ωB97M-V/SMD//B3LYP-D4 gives the first intermediate in the aqueous cleavage of the Ge-Ge bond of Ge(OGeH3)2(GeH3)-GeH3 (a cluster model of germanium under its native oxide) by F⁻ (3 further explicit waters, etchant at 1 mol/L, direct path with no adduct; at this point: with the bond broken and a new group on the center) an IAO partial charge of the central Ge of 1.36 e, a net atomic charge of the leaving Ge from IAO population analysis of -0.40 e and a Wiberg bond order (WBO) of the new germanium–fluorine bond of 0.58.
ωB97M-V/SMD//B3LYP-D4 gives the second transition state in the aqueous cleavage of the Ge-Ge bond of GeH(GeH3)2-GeH3 (a cluster model of germanium) by F⁻ with NH4⁺ (3 further explicit waters, etchant at 1 mol/L, its parts already together, direct path with no adduct; at this point: Ge-O forms and H transfer) an IAO partial charge of the central Ge of 0.57 e, a net atomic charge of the leaving Ge from IAO population analysis of -0.11 e and a Wiberg index of the developing Ge···O bond of 0.35.